DFT results

At the HSE06 on r2SCAN geometries level, interstitial In in amorphous HfO₂ (EF = (E_VBM + E_CBM)/2) (remark: not checked against measurements; a learned potential made the glass) shows a most stable charge state of 3 e.
According to r²SCAN, interstitial Ag in amorphous GeSe (EF = (E_VBM + E_CBM)/2) (remark: not checked against measurements; a learned potential made the glass; no lower charge was tried) has a most stable charge state of -1 e.
According to HSE06 on r2SCAN geometries, N on P's site at the In core of the 90° Shockley partial in InP in F-43m (Burgers vector 1/6⟨112⟩, line along ⟨110⟩, glide plane (111), core structure: glide set, with the double-period reconstruction, one defect per 16.7 Å of line) (remark: not checked against measurements) has a most stable charge state (at the core, Fermi level 64% of the way up the gap) of 0.00 e and a most stable charge state (in the bulk, Fermi level 64% of the way up the gap) of 0.00 e.
At the PBEsol on r2SCAN geometries level, an interstitial metal impurity, Ca, in hydrogenated amorphous Si with 10 at.% H (EF = (E_VBM + E_CBM)/2) (remark: not checked against measurements; a learned potential made the glass; no lower charge was tried) shows a most stable charge state of 0.00 e.
According to HSE06 on r2SCAN geometries, interstitial Ta in amorphous Si₂N₂O (EF = (E_VBM + E_CBM)/2) (remark: not checked against measurements; a learned potential made the glass; the guest binds to a flaw of the glass in some cells) has a most stable charge state of 1 e.